Simulation summary

## amorphous SiO₂ with 4.1×10¹⁴ OH/cm², reaction O-H* + Hf(NEtMe)4 → O-Hf(NEtMe)3* + HNEtMe (Hf(NEtMe)4 = tetrakis(ethylmethylamido)hafnium) at a full inhibitor layer of acetic acid (bound by AcOH + OH* → C2H3O2* + H2O; 3.4 per nm²), less one molecule per cell,, 1.45 nm² supercell
HSE06-D3(BJ)//r2SCAN+rVV10 results
remark: not checked against measurements; from a constrained structure, not a true saddle; one patch of a glass that a learned potential made; the slab has a lower form
transition-state energy referenced to the reactants at infinite separation: -0.74 eV
activation energy Ea referenced to the adsorbed state: 0.15 eV

## 3C-SiC in F-43m, Sn on C's site, neutral
GGA-PBEsol results
isotropic on-site force constant of Sn: 24.8 eV/Å²

## Ta(N(CH3)2)4N adsorbed on N-terminated ε-TaN(10-11)
rev-vdW-DF2 results
remark: this method missed its lab check; some starts fell apart, so it may be short-lived
reaction energy to form it from solid tantalum and gaseous CH₄, NH₃ and H₂: 2.12 eV

## Si–Si cleavage step in silicon wet etching by aqueous HO₂⁻ (cluster model SiH(SiH₃)₂-SiH₃, no O–O cleavage), microsolvated by 3 extra waters, 1 mol/L etchant, associative route
DLPNO-CCSD(T)/CBS//B3LYP-D4 plus ωB97M-V/SMD solvation results
remark: this method missed its lab check
Gibbs free energy of the reactant complex relative to the separated reactants at 25 °C: 29.5 kJ/mol
relative Gibbs energy of TS1 (Si-O formation, 25 °C, separated reactants taken as zero): 41.1 kJ/mol
ΔG(separated reactants → intermediate adduct) at 25 °C: 31.8 kJ/mol
G_rel(TS2) for Si-Si scission and H transfer (T = 25 °C, isolated reactants = 0): 91.1 kJ/mol
ΔG of the product complex vs. separated reactants (25 °C): -34.2 kJ/mol

## O interstitial in amorphous In-Ga-Zn-O (In:Ga:Zn = 3:1:2), charge 0, as a peroxide ion, with O bonded to Ga at 1.89 Å, In at 2.25 Å, and O bonded to In at 2.29 Å, In at 2.31 Å
r²SCAN results
remark: a learned potential made the glass
length of the O-O bond: 1.482 Å
highest harmonic vibrational frequency of the defect atoms (host fixed): 878 cm^-1
Bader charge averaged over those O atoms: -0.72 e

## uncovered (111) face of rhodium, S atom (bonded to H and C, and to 2 Rh of the surface) of intact adsorbed EtSH, surface concentration Γ = 1.01 nm⁻²
r2SCAN ΔSCF on r2SCAN+rVV10 geometries results
remark: not checked against measurements; at best metastable, as a reacted form is lower
core-level S 2p3/2 binding-energy shift (relative to S bonded to H and C in gaseous EtSH, after adding the adsorbate-free surface's work function): 0.02 eV
initial-state part of the S 2p3/2 shift (relative to S bonded to H and C in gaseous EtSH, after adding the adsorbate-free surface's work function): 3.48 eV
final-state (screening) part of the S 2p3/2 shift (relative to S bonded to H and C in gaseous EtSH, after adding the adsorbate-free surface's work function): -3.46 eV

## gaseous SbOF3⁻, doublet, anion of: trifluorooxoantimony
ωB97X-D3(BJ) results
R_Sb–O: 1.830 Å
distance from the Sb centre to the nearest ligand F atom: 1.922 Å
longest Sb(center)–F(ligand) distance: 2.007 Å
θ_min(F–Sb–F): 86 deg
largest F–Sb–F bond angle: 136 deg
smallest ∠(F–Sb–O): 104 deg

## free-standing ZrO₂ slab (parent phase: polar orthorhombic Pca21, orientation: (001), cation layers: 2), polar axis along c, F⁻ added to the positive face and F substituted for O on the negative face, 1 of each per 27 Å² cell, face polarity as cut
r2SCAN+rVV10 results
remark: not checked against measurements; the film left that phase as it relaxed, and what it became depends on the search
mean bond length of oxygen with 4 cation neighbours on the positively polarised face: 2.21 Å
mean Bader charge of 4-coordinate oxygen at the positively polarised face: -1.35 e

## cubic TiN in Fm-3m, pulled along [111] under a steady isostatic pressure of 8 GPa, otherwise free to deform, stress and strain zeroed after pressurization
r²SCAN results
remark: past the first instability in r2SCAN
volume change at 20% tensile strain: 11.6 %
volume change at 22.5% tensile strain: 13.4 %
volume change at 25% tensile strain: 15.2 %
volume change at 27.5% tensile strain: 17.0 %
volume change at 30% tensile strain: 19.0 %
volume change at 32.5% tensile strain: 21.0 %

## dissociative electron capture by gaseous NFCl₂ to give NFCl + Cl⁻
PBE0-D3(BJ)//ωB97X-D3(BJ) results
remark: not checked against measurements
thermochemical threshold at 0 K: -2.10 eV

## gas-phase ion-pair formation e⁻ + SeH(OiPr) → SeH⁻ + OiPr⁺ (rearranged) + e⁻
CCSD(T)//ωB97X-D3(BJ) results
remark: not checked against measurements
thermochemical threshold at 0 K: 5.81 eV

## the aqueous cleavage of the Si-O bond of Si(OSiH3)2F-OSiH3 (a cluster model of SiO2) by water (helped by ethylenediamine), 3 further explicit waters, etchant at 1 mol/L, associative path
ωB97M-V/SMD//B3LYP-D4 results
remark: this method missed its lab check; the change with temperature is unreliable
Gibbs free energy barrier at 80 °C (largest rise from the reactants or any preceding minimum): 51.0 kJ/mol
log10 of the per-bond transition state theory rate in s⁻¹ at 80 °C in 1 M etchant: 5.3